We ran r²SCAN on F at the Σ5 (310)[001] symmetric tilt grain boundary in fcc Cu (most stable interstitial site, one solute atom per 0.81 nm²) (remark: this method missed its lab check) and found that its ΔE_seg (bulk Cu substitutional reference, negative = exothermic segregation) is -0.75 eV.